DFT results

P-3m1 HfS2 doped with 6.2×10^20 cm^-3 V on Hf sites (4.17% substitution), bulk layered crystal, periodic array of neutral dopants, at the undoped r2SCAN+rVV10 lattice, no spin-orbit coupling by TASK on r²SCAN+rVV10 geometries (remark: not checked against measurements; one dopant per cell can't show mixed charge states) => free-carrier-to-dopant ratio n_free/N_dop (carriers in host bands) 0.00
anatase TiO2 (I41/amd) with Ge on 3.12% of the Ti sites (9.1×10²⁰ cm⁻³), periodic array of neutral dopants, at the undoped r2SCAN lattice, no spin-orbit coupling by TASK on r²SCAN geometries (remark: not checked against measurements) => free-carrier-to-dopant ratio n_free/N_dop (carriers in host bands) 0.00
anatase TiO2 (I41/amd) containing 4.6×10²⁰ cm⁻³ substitutional Zr on Ti sites (1.56% site fraction), periodic array of neutral dopants, at the undoped r2SCAN lattice, no spin-orbit coupling by TASK on r²SCAN geometries (remark: not checked against measurements) => free-carrier-to-dopant ratio n_free/N_dop (carriers in host bands) 0.00
AlAs (F-43m) with Ge on 1.56% of the Al sites (3.4×10²⁰ cm⁻³), periodic array of neutral dopants, at the undoped r2SCAN lattice, no spin-orbit coupling by LAK on r²SCAN geometries (remark: not checked against measurements; one dopant per cell can't show mixed charge states) => free-carrier-to-dopant ratio n_free/N_dop (carriers in host bands) 0.00
Sb-doped InGaZnO4 (R3m, 4% of In sites, 4.9×10²⁰ cm⁻³), crystal with Ga and Zn in separate layers, periodic array of neutral dopants, at the undoped r2SCAN lattice, no spin-orbit coupling by TASK on r²SCAN geometries (remark: not checked against measurements; one dopant per cell can't show mixed charge states) => free-carrier-to-dopant ratio n_free/N_dop (carriers in host bands) 0.00
hexagonal SiC (4H, P6₃mc) with 1.3×10²¹ Ti atoms/cm³ occupying 2.78% of the C positions, periodic array of neutral dopants, site beside 4 Si (quasi-cubic), at the undoped r2SCAN lattice, site symmetry m, no spin-orbit coupling by r2SCAN (remark: not checked against measurements) => free-carrier-to-dopant ratio n_free/N_dop (carriers in host bands) 0.00
Se-doped InGaZnO4 (R3m, 1.56% of O sites, 7.7×10²⁰ cm⁻³), crystal with Ga and Zn in separate layers, periodic array of neutral dopants, site beside 1 Ga and 3 Zn, at the undoped r2SCAN lattice, site symmetry 3m, no spin-orbit coupling by TASK on r²SCAN geometries (remark: not checked against measurements; another form is close in energy, and other methods may prefer it) => free-carrier-to-dopant ratio n_free/N_dop (carriers in host bands) 0.00
Sn-doped Si3Ge (P-4m2, 1.04% of Si sites substituted, 3.8×10²⁰ cm⁻³), ordered alloy, periodic array of neutral dopants, site beside 2 Si and 2 Ge, at the undoped r2SCAN lattice, site symmetry mm2, no spin-orbit coupling by TASK on r²SCAN geometries (remark: not checked against measurements; another form is close in energy, and other methods may prefer it) => free-carrier-to-dopant ratio n_free/N_dop (carriers in host bands) 0.00
cubic ZnS:In (F-43m) with In_Zn on 3.12% of Zn sites, 8.0×10²⁰ cm⁻³, periodic array of neutral dopants, at the undoped r2SCAN lattice, no spin-orbit coupling by TASK on r²SCAN geometries (remark: not checked against measurements; one dopant per cell can't show mixed charge states) => free-carrier-to-dopant ratio n_free/N_dop (carriers in host bands) 0.00
hexagonal SiC (4H, P6₃mc) with 3.0×10²¹ S atoms/cm³ occupying 6.25% of the Si positions, periodic array of neutral dopants, site beside 4 C (quasi-cubic), at the undoped r2SCAN lattice, site symmetry m, no spin-orbit coupling by r2SCAN (remark: not checked against measurements; one dopant per cell can't show mixed charge states) => free-carrier-to-dopant ratio n_free/N_dop (carriers in host bands) 0.00